[PET-OMAD-S (machine-learned potential)] tetragonal Au2BaCaMg [I-4m2, no. 119]: elastic constant C44 = 13.38 GPa, Poisson's ratio (Hill average) = 0.350, longitudinal speed of sound in a polycrystal = 2.898 km/s, transverse speed of sound in a polycrystal = 1.394 km/s, elastic Debye temperature = 155.2 K
[PET-OMAD-S (machine-learned potential)] tetragonal Al4Cu [I4/mmm, no. 139]: elastic constant C44 = 31.22 GPa, Poisson's ratio (Hill average) = 0.316, longitudinal speed of sound in a polycrystal = 5.845 km/s, transverse speed of sound in a polycrystal = 3.032 km/s, elastic Debye temperature = 410.6 K
[DFT-PBEsol] cubic AlHfIrMg [F-43m, no. 216]: elastic constant C44 = 103.5 GPa, Poisson's ratio (Hill average) = 0.335
[MACE-MPA-0 (machine-learned potential)] MgSc2Hf [P4/mmm]: elastic constant C44 = 56.51 GPa, Poisson's ratio (Hill average) = 0.240, longitudinal speed of sound in a polycrystal = 4.415 km/s, transverse speed of sound in a polycrystal = 2.582 km/s, elastic Debye temperature = 298.9 K
[SevenNet-0 (machine-learned potential)] tetragonal NaNbRb2Se4 [I-42m, no. 121]: elastic constant C44 = 1.46 GPa, Poisson's ratio (Hill average) = 0.368
[EAM (force field)] tetragonal AgPt8 [I4/mmm, no. 139]: elastic constant C44 = 79.40 GPa, Poisson's ratio (Hill average) = 0.391, longitudinal speed of sound in a polycrystal = 4.165 km/s, transverse speed of sound in a polycrystal = 1.761 km/s, elastic Debye temperature = 240.0 K
[PET-MAD-S 1.6 (machine-learned potential)] tetragonal Nb6TiV [P4/mmm, no. 123]: elastic constant C44 = 16.49 GPa, Poisson's ratio (Hill average) = 0.418, longitudinal speed of sound in a polycrystal = 4.439 km/s, transverse speed of sound in a polycrystal = 1.665 km/s, elastic Debye temperature = 216.6 K
[DFT-HSE06] trigonal CaO6PtRh [P312, no. 149]: elastic constant C44 = 42.03 GPa, largest spin moment on one atom = 1.097 μB, Poisson's ratio (Hill average) = 0.311, longitudinal speed of sound in a polycrystal = 5.268 km/s, transverse speed of sound in a polycrystal = 2.758 km/s, elastic Debye temperature = 393.0 K
[SevenNet-l3i5 (machine-learned potential)] TaNi2Si3 [P-4m2]: elastic constant C44 = 39.36 GPa, Poisson's ratio (Hill average) = 0.392, longitudinal speed of sound in a polycrystal = 5.670 km/s, transverse speed of sound in a polycrystal = 2.387 km/s, elastic Debye temperature = 332.7 K
[MACE-MPA-0 (machine-learned potential)] trigonal Cd3Mg3Se5Te [P3m1, no. 156]: elastic constant C44 = 13.61 GPa, Poisson's ratio (Hill average) = 0.337, longitudinal speed of sound in a polycrystal = 3.739 km/s, transverse speed of sound in a polycrystal = 1.855 km/s, elastic Debye temperature = 200.1 K
[PET-OMat-S (machine-learned potential)] tetragonal RuTiZr [I4mm, no. 107]: elastic constant C44 = 56.26 GPa, Poisson's ratio (Hill average) = 0.317, longitudinal speed of sound in a polycrystal = 5.428 km/s, transverse speed of sound in a polycrystal = 2.812 km/s, elastic Debye temperature = 362.6 K
[PET-OMat-S (machine-learned potential)] tetragonal Ba2Br2MgS2 [I4/mmm, no. 139]: elastic constant C44 = 10.99 GPa, Poisson's ratio (Hill average) = 0.286, longitudinal speed of sound in a polycrystal = 3.746 km/s, transverse speed of sound in a polycrystal = 2.051 km/s, elastic Debye temperature = 219.0 K
[DFT-PBEsol] tetragonal CuIn3N2S2 [P-4m2, no. 115]: elastic constant C44 = 47.70 GPa, Poisson's ratio (Hill average) = 0.342, longitudinal speed of sound in a polycrystal = 5.082 km/s, transverse speed of sound in a polycrystal = 2.490 km/s, elastic Debye temperature = 318.1 K
[optB88-vdW] cubic AgCu [Pm-3m, no. 221]: elastic constant C44 = 71.21 GPa, Poisson's ratio (Hill average) = 0.407
[SevenNet-l3i5 (machine-learned potential)] Mo3Cu2 [I4/mmm] (remark: doubtful: it relaxed to a cell whose proportions differ from the given one's by over 8%): elastic constant C44 = 86.91 GPa, Poisson's ratio (Hill average) = 0.381, longitudinal speed of sound in a polycrystal = 5.565 km/s, transverse speed of sound in a polycrystal = 2.437 km/s, elastic Debye temperature = 334.9 K
[DFT-HSE06] tetragonal CdRu2Sc3 [P4/mmm, no. 123]: elastic constant C44 = 51.32 GPa, Poisson's ratio (Hill average) = 0.293, longitudinal speed of sound in a polycrystal = 4.887 km/s, transverse speed of sound in a polycrystal = 2.645 km/s, elastic Debye temperature = 333.1 K